Simulation summary

## H-passivated Si(100)-2×1 surface (one H per dimer atom) relative to amorphous SiO2 with 4.1 OH groups per nm², initial uptake of MoCl5 with no inhibitor, precursor partial pressure 10 Pa
transition-state theory on HSE06-D3(BJ)//r2SCAN+rVV10 (no better than guessing on published processes) results
remark: r2SCAN+rVV10 missed its lab check on sticking probabilities; first steps on ideal surfaces, not a film's selectivity; one patch of a glass that a learned potential made; the slab has a lower form; this approach missed its lab check on selectivity; uptake on SiO2 may be too low
base-10 logarithm of the ratio of uptake rates on H-passivated Si versus SiO2 at 250 °C: -1.2
base-10 logarithm of the ratio of uptake rates on H-passivated Si versus SiO2 at 400 °C: -1.0
base-10 logarithm of the ratio of uptake rates on H-passivated Si versus SiO2 at 550 °C: -0.7